Simulation summary

We ran r2SCAN+rVV10//rev-vdW-DF2 on adsorbed AlHBr on the Al-terminated γ-TiAl(110) surface (remark: the same calculation in rev-vdW-DF2 missed its lab check; some starts fell apart, so it may be short-lived; the slab's lower magnetic state isn't used) and found that its E$_{form}$ (ref. Al(s), HBr(g)) is -2.20 eV.
We ran DFT (LDA) on layered hexagonal (held flat) AlN with Mg on 8.33% of the cation sites and Si on 8.33% of the cation sites (stress-free, one quasi-random Al40Mg4Si4N48 cell) (remark: the same calculation in HSE06 missed its lab check) and found that its calculated E$_{g}$ (counting any defect levels) is 3.21 eV.